crystal & symmetry & theory & formation energy [eV/atom] \\
\hline
TaCr$_{4}$NbC$_{6}$ & Pmmm, orthorhombic & GGA-PBEsol & -0.09 \\
Ag4Sb4Se7S & R3m & PET-OMat-S (machine-learned potential) & -0.17 \\